a-Ga-Zn-O (cation ratio Ga:Zn = 2:1), O atom (bonded to 3 Ga; 3.64 Å from the defect) at an O vacancy (charge 0; the missing O was bonded to 3 Ga; nearest metals Ga at 1.5 Å, Ga at 1.9 Å, Ga at 2.2 Å, Ga at 3.1 Å and Zn at 3.4 Å) | r2SCAN (remark: not checked against measurements; a learned potential made the glass; includes a lasting rearrangement of the glass; with the core hole its sign may differ) | initial-state O 1s binding-energy shift (relative to its element's mean in the defect-free film): 0.49 eV | initial-state O 1s binding-energy shift (relative to the same atom without the defect): -0.33 eV